Na<sub>4</sub>Li<sub>2</sub>MnBrCl<sub>7</sub> in No. 25 (close pair) was studied in DFT-PBE, where its shortest Br–Br distance equals 3.969 Å. Within PBE+D3(BJ), Zr<sub>2</sub>Mo<sub>2</sub>S<sub>7</sub>Br in No. 8 (far pair) is found to have a shortest Br–Br distance of 6.287 Å.